r2SCAN predicts that oxygen incorporated on the carbon sublattice (O_{C}) (next to 6 Hf) in Zr₃Hf₄C₂N₅ [I4mm, no. 107] (25% O) has a cell length a of 3.234 Å, a cell parameter along the c axis of 32.11 Å, a ⟨d⟩ from the doped site to its 6 NNs of 2.320 Å and a per-atom volume change ΔV/V0 of -0.443 %. r2SCAN+D3(BJ)-ATM+SOC gives a neutral Zn interstitial in SrAu10Zn2 [P-1] (26-atom cell) a mean density of states in a window of roughly ±0.4 eV centred on EF of 0.282 states/eV per atom. HSE06 predicts that iron incorporated on the indium sublattice (Fe_{In}) (site 1 of 8) in ordered InP₀.₅As₀.₅ [Cm, no. 8] (1 in 16) has a theoretical HOMO-LUMO gap of 0.000 eV, a total spin moment per cell of 3 Bohr magnetons and a largest atomic spin magnetic moment of 3.346 Bohr magnetons. r2SCAN+SOC predicts that a neutral vacant mercury site (Va_{Hg}) (site 4 of 7) in ordered Hg₀.₈₇₅Zn₀.₁₂₅Se₀.₃₇₅Te₀.₆₂₅ [Cm, no. 8] (48-atom cell, from the pure elements) (remark: doubtful: it includes the strain energy of another functional's geometry) has a ΔEf of 1.49 eV. PET-MAD-S 1.6+D3(BJ) (machine-learned potential) gives a 2D sheet of ordered BiSbS₁.₅Te₁.₅ [P2/m, no. 10] (2 layers) a cleavage energy of 0.31 J/m2. r2SCAN+rVV10 gives a neutral N vacancy in Cs2FeNiC6N6 [Fm-3m] (32-atom cell, from the pure elements) a ΔEf of 5.35 eV. PET-MAD-S 1.6 (machine-learned potential) predicts that neutral antisite zirconium on the titanium sublattice (Zr_{Ti}) in ordered Zr₀.₇₅Ti₀.₂₅N [P1̄, no. 2] (32-atom cell, from the pure elements) has a ΔEf of -0.18 eV. r2SCAN predicts that FeNbTi₂ [Cmmm, no. 65] has a bulk modulus B0 of 165 GPa.